{"formula": "tetragonal Na₂Ti₂TeO₈", "sg": "P4₃2₁2", "xc": "r²SCAN+rVV10", "density [g/cm³]": 3.80, "energy above competing phases [meV/atom]": 50, "cohesive energy [eV/atom]": 5.28}